DFT results

With HSE06, we obtain for substitutional F on the O site complexed with substitutional F on the O site in o-hafnia (space group Pca21) (charge -1, spin 1/2, on the O site with 3 Hf at a mean 2.10 Å and the O site with 4 Hf at a mean 2.18 Å, about C1 symmetry, nucleus: O with 3 Hf at 2.02 to 2.18 Å, 2.18 Å from the atom with the most spin) (remark: this charge is never the stable one; the electron may be partly the host's own) a net p spin on the atom (in its PAW sphere) of 0.014 electrons.

Calculations on substitutional Ca on the Ga site complexed with an O-site vacancy in beta-gallium(III) oxide (space group C2/m) (charge +2, spin 1/2, on the Ga site with 4 O at a mean 1.84 Å and the O site with 3 Ga at a mean 1.91 Å, about C1 symmetry, nucleus: O with 3 Ga at 1.85 to 1.99 Å, 2.58 Å from the atom with the most spin) with HSE06 yield a net p spin on the atom (in its PAW sphere) of 0.102 electrons.